DFT results

compound  space group  functional  shear modulus [GPa]  Young's modulus [GPa]
Sc2Rh3In  P-3m1  r²SCAN  73  190